Within DD-PBE0 on HSE06 geometries, the gallium–boron complex (Ga_Al–B_Al) in aluminum nitride (charge +1, spin 1/2, about C1 symmetry, nucleus: N with 4 Al at 1.87 to 1.90 Å, 2.9 Å from the atom with the most spin, the higher in isotropic coupling's size of 2 such) is found to have an isotropic ¹⁴N hfcc of 3.58 MHz, a dipolar hyperfine coupling T of ¹⁴N (A∥ = A_iso + 2T) of 2.24 MHz, a ¹⁴N quadrupole coupling constant e²qQ/h of 0.10 MHz and a net unpaired spin inside the atomic Voronoi polyhedron of 0.038 electrons.

The hydrogen–silicon complex (Hᵢ–Si_B) in zinc-blende boron nitride (charge +1, spin 1/2, about C3v symmetry, nucleus: N with 3 B at 1.57 Å and 1 Si at 1.70 Å, 3.32 Å from the atom with the most spin) was studied in PBEsol on HSE06 geometries (remark: this charge is never the stable one), where its isotropic ¹⁴N hfcc equals 6.17 MHz, its dipolar hyperfine coupling T of ¹⁴N (A∥ = A_iso + 2T) equals 0.40 MHz, its ¹⁴N quadrupole coupling constant e²qQ/h equals -0.65 MHz and its net unpaired spin inside the atomic Voronoi polyhedron equals 0.006 electrons.

Rh on Ga's site in wurtzite GaN (P63mc) (charge -1, spin 3/2, about C3v symmetry, nucleus: N with 3 Ga at 1.90 Å and 1 Rh at 2.13 Å, 2.13 Å from the atom with the most spin, mean of 4 alike) was studied in r2SCAN on HSE06 geometries (remark: in a test radical the isotropic part was over 25% off the all-electron value), where its isotropic ¹⁴N hfcc equals 9.93 MHz and its dipolar hyperfine coupling T of ¹⁴N (A∥ = A_iso + 2T) equals 1.93 MHz.